Formula; Space group; System; Theory; Remark; Result
gaseous Ru(CO)3; -; name: tricarbonylruthenium; ωB97M-V//ωB97X-D3(BJ); "not checked against measurements; unsure, as CCSD(T) disagrees"; adiabatic IE 7.16 eV
thermal ALD of TiAl on Al-terminated γ-TiAl(110) from Ti(N(CH3)2)4, then Al(N(CH3)2)3, then H2; -; doses: 10 Pa for 2 s then 100 Pa for 10 s then 100 Pa for 10 s, with 5 s purges; a mean-field microkinetic model on RPBE//rev-vdW-DF2 (worse than guessing on published processes); "this model missed its lab check; the model has no sink for the precursor's carbon, so any that stays limits growth; saturation is unsure, as dense layers rebuild the surface; no growth of TiAl, with solid TiC favoured; that may be false, as this functional puts deposition too far uphill"; "net Al growth per cycle at 100 °C 0.00 atoms/nm²; net Ti growth per cycle at 100 °C 0.00 atoms/nm²; net Al growth per cycle at 200 °C 0.00 atoms/nm²; net Ti growth per cycle at 200 °C 0.00 atoms/nm²; net Al growth per cycle at 300 °C 0.00 atoms/nm²; net Ti growth per cycle at 300 °C 0.00 atoms/nm²"
ZnInGaO4; R3m; interstitial F, with the pure elements as reservoirs; rev-vdW-DF2 with HSE06 band edges; "a lower state may be missing; not checked against measurements"; "energy of defect formation with the Fermi level at the gap centre 0.13 eV; equilibrium charge state for a mid-gap Fermi level -1 e"
cubic Mo3Si; Pm-3n; -; DFT-r2SCAN; not checked against measurements; area-normalized bulk ballistic conductance G_bal/A along [1-10] at 300 K 0.781 ×10¹⁵ S/m²
amorphous 3:2:1 indium-gallium-zinc oxide; -; Ga atom (bonded to 5 O at 1.81 to 2.01 Å), defect-free, quenched sample 1; HSE06 on r2SCAN geometries; "such values missed their lab check; a learned potential made the glass; the sign means little, as η is near 1"; nuclear quadrupole coupling constant C_Q of ⁷¹Ga 23.8 MHz
Li interstitial in a-Ta50Si20N30; -; relaxed from the largest voids, mean over sites; DFT-r2SCAN; a learned potential made the glass; "q_Bader(Li) at the energy minimum 0.83 e; volume assigned to lithium at rest by Bader partitioning of the charge density 2.8 Å3; magnetic moment on Li at its relaxed site 0.0 μ_B; nearest-neighbour distance from Li at its equilibrium position 2.02 angstrom"
bare α-Al2O3(0001); -; Ru atom (bonded to 10 C, and to Al of the surface) of intact adsorbed Ru(EtCp)2, coverage 0.73 per nm²; r2SCAN+rVV10; -; "shortest Ru–C bond length 2.17 angstrom; distance from Ru to its farthest bonded C neighbor 2.21 angstrom; distance from adsorbate Ru to the bonded surface Al atom 2.96 angstrom; height along the surface normal, measured from the adsorbate-free slab's topmost heavy atom 3.4 angstrom"
Rh(CH3CH(CH2)CH3)F3* → RhF3* + CH3CH(CH2)CH3* on the Al/Rh-terminated RhAl(110) surface; -; -; rev-vdW-DF2; an earlier saddle may be higher; "Rh-C bond length in the transition state (breaking bond) 2.67 angstrom; ν‡ (magnitude of the imaginary frequency, fixed slab) 95 cm-1; net Bader charge of the adsorbate at the transition state -2.07 e; zero-point vibrational energy correction to the forward reaction barrier -0.05 eV"